niobium atom replacing tungsten next to a missing sulfur atom in a free-standing 2H-WS2 monolayer was studied in HSE06 (remark: not checked against measurements), where its binding energy (positive if they attract) (between neutral defects) equals 0.12 eV.

Re_W with adjacent adsorbed H in monolayer 2H-WSe2 without substrate was studied in rev-vdW-DF2 (remark: the same atoms are lower as another defect; not checked against measurements), where its binding energy (positive if they attract) (between neutral defects) equals 1.04 eV.

Within rev-vdW-DF2, Nb on Mo's site beside a vacancy of Te in free-standing monolayer 2H-MoTe2 (remark: not checked against measurements) is found to have a binding energy (positive if they attract) (between neutral defects) of 0.11 eV.

Within r2SCAN+rVV10, a double O substitution at adjacent upper and lower S sites of an isolated 2H-MoS2 monolayer (remark: not checked against measurements) is found to have a binding energy (positive if they attract) (between neutral defects) of 0.15 eV.

C_B–V_N complex in free-standing monolayer h-BN was studied in HSE06 (remark: not checked against measurements), where its binding energy (positive if they attract) (between neutral defects) equals 2.14 eV.